Calculated properties

Crystal	Space group	System	Theory	Remark	Result
CaCd3C4O12	No. 2	-	GGA-PBE	-	formation enthalpy -1.59 eV per atom
Pb2CGe	No. 160	(11-20) surface plane, 9.9 Å thick film	LDA	doubtful	mean density of states in a window of roughly ±0.2 eV centred on EF 0.410 states/eV per atom
CuAg7O4	No. 166	-	PBE+D3(BJ)	-	calculated E_LUMO − E_HOMO 0.065 eV
ordered In0.5Al0.5N	No. 122	(1 1 0) surface plane, 6.6 Å thick film	PET-OMAD-S (machine-learned potential)	-	surface energy σ 1.85 J/m^2
NbMoSe3Te	P3m1	-	LDA	doubtful: the average over energy may be far from the value at the Fermi level itself, and can even change the other way	mean density of states in a window of roughly ±0.4 eV centred on EF 0.460 states/eV per atom
α-Pb3V2O8	C2	Al substituting for Pb (8-fold site), 1 in 6	GGA-PBE	doubtful: it includes the strain energy of another functional's geometry	substitution energy E_sub -1.34 eV
MnCoSn2O6	No. 146	-	rigid-ion Morse (force field)	not the ground state	mean atomic volume 11.7 A^3/atom
WC-type niobium(III) nitride	No. 187	(11-20) surface plane, 4.4 Å thick film	GGA-PBE	-	mean density of states in a window of roughly ±0.2 eV centred on EF 0.905 states/eV per atom